First-principles data

## α-Al2O3 (0001) (hydroxylated, bridging OH: 15.3 nm⁻²), F atom (bonded to Si; accepting an H bond from O; one of 2 alike) of intact adsorbed SiF2, adsorption density 0.73 nm⁻²
PBEsol ΔSCF on r2SCAN+rVV10 geometries results
remark: not checked against measurements
chemical shift ΔEb of the fluorine 1s binding energy relative to fluorine bonded to silicon in SiF2 vapour: -3.26 eV

## InGaZnO4 (amorphous, 6.9 surface OH per nm²), F atom (in F4HOW; bonded to W; accepting an H bond from O; one of 4 alike) of the adsorbed product of the step O-WF5* + H2O → O-WF4(OH)* + HF (earlier: WF6 binds at O-H and loses F as HF), adsorption density 0.86 nm⁻²
PBEsol ΔSCF on r2SCAN+rVV10 geometries results
remark: not checked against measurements; one small patch, and a learned potential made the glass; the surface is metastable, as it has a lower form; the product may have lower forms
chemical shift ΔEb of the fluorine 1s binding energy relative to fluorine bonded to tungsten in WF6 vapour: -3.52 eV

## monoclinic HfO2(-111) hydroxylated to 2.3 bridged and 2.3 terminal OH groups/nm², F atom (bonded to Xe, and to Hf of the surface) of intact adsorbed XeF2, adsorption density 0.76 nm⁻²
PBEsol ΔSCF on r2SCAN+rVV10 geometries results
remark: not checked against measurements; at best metastable, as a reacted form is lower; less sure, as electrons probably drifted into a level that the hole pulls down
chemical shift ΔEb of the fluorine 1s binding energy relative to fluorine bonded to xenon in XeF2 vapour: -0.89 eV

## Si, F interstitial defect next to a substitutional B dopant (F_i–B_Si), charge 0, atom: F with 2 Si at 1.74 to 1.77 Å, part of the defect
HSE06 ΔSCF on r2SCAN geometries results
remark: such values missed their lab check, which had only other elements; one k-point can split like atoms by about 0.3 eV
F 1s core-level binding energy shift relative to interstitial F in charge state +1: -0.42 eV

## clean monoclinic ZrO2(-111) surface, F atom (bonded to 3 Zr of the surface) of reacted F2 (split into 2 × F (on Zr)), adsorption density 0.75 nm⁻²
r2SCAN ΔSCF on r2SCAN+rVV10 geometries results
remark: not checked against measurements; other products may be lower
ΔBE(F 1s) vs. F bonded to F in F2(g): -6.40 eV
initial-state contribution to the F 1s core-level shift relative to F bonded to F in gas-phase F2: -3.25 eV
F 1s final-state shift with respect to F bound to F in gas-phase F2: -3.15 eV

## (0001) face of ruthenium with 25% of its hcp hollows filled by oxygen in a 2×2 superstructure, F atom (in a molecule with no bond to the surface; bonded to Cl; F-Cl 1.70 Å) of intact adsorbed ClF3, adsorption density 0.99 nm⁻²
r2SCAN ΔSCF on r2SCAN+rVV10 geometries results
remark: not checked against measurements; partly dissociated, with a bond stretched by over 18%; at best metastable, as a reacted form is lower; a charge-transfer final state, so the main line may lie higher
F 1s XPS chemical shift from F in the 1.61 Å F–Cl bond of gas-phase ClF3 (work function of the adsorbate-free surface added): -6.53 eV
final-state (screening) part of the F 1s shift (relative to F bonded to Cl in gaseous ClF3, 1.61 Å from its heavy neighbour, after adding the adsorbate-free surface's work function): -4.77 eV

## dried amorphous SiO2, with strained, exposed Si and 1.4 free OH per nm², F atom (bonded to Si of the surface; F-surface Si 1.58 Å) of reacted NF3 (split into FNO (with O from the slab, with no bond to the surface) and 2 × F (on Si)), coverage 0.69 per nm²
HSE06 ΔSCF on r2SCAN+rVV10 geometries results
remark: not checked against measurements; one small patch, and a learned potential made the glass; the surface is metastable, as it has a lower form; other products may be lower
chemical shift ΔEb of the fluorine 1s binding energy relative to fluorine bonded to nitrogen in NF3 vapour: -2.33 eV

## pristine RuAl (110) facet, F atom (in F5Mo; bonded to Mo, and to Ru of the surface) of reacted MoF6 (split into F5Mo (on Al and Ru) and F (on Al and Ru)), adsorption density 1.00 nm⁻²
PBEsol ΔSCF on r2SCAN+rVV10 geometries results
remark: not checked against measurements; other products may be lower
ΔEB(F 1s) relative to Mo-bonded F in MoF6 gas with the surface's pre-adsorption work function added: -3.88 eV

## bare C54-TiSi2(001), F atom (bonded to Si; one of 2 alike) of intact adsorbed SiF4, coverage 0.64 per nm²
RPBE ΔSCF on r2SCAN+rVV10 geometries results
remark: not checked against measurements; the thin slab distorts; the surface is metastable, as it has a lower form; a bond of the surface opens
ΔEB(F 1s) relative to Si-bonded F in SiF4 gas with the surface's pre-adsorption work function added: -4.33 eV

## anatase TiO2, Mg on the Ti site next to F on the O site (MgTi–FO), charge -1, atom: F with 2 Ti at 2.07 Å, 1 Mg at 2.09 Å and 2 O at 2.52 to 2.53 Å, part of the defect
r2SCAN ΔSCF results
remark: such values missed their lab check, which had only other elements
F 1s core-level shift with respect to F_O in the +1 charge state: -0.29 eV
initial-state contribution to the F 1s core-level shift relative to substitutional F on the O site in charge state +1: -0.49 eV
final-state contribution to the F 1s core-level shift relative to F on the O site in charge state +1: 0.20 eV